Simulation summary

| formula | space group | system | functional | computed widest band gap in the vicinity of the Fermi level [eV] | computed energy gap between occupied and unoccupied states [eV] |
|---|---|---|---|---|---|
| Na2SrSnI6 | R3 | iodine-site chlorine (ClI) (site 1 of 2), 1/18 substitution | r2SCAN+D3(BJ) | 3.300 | 3.300 |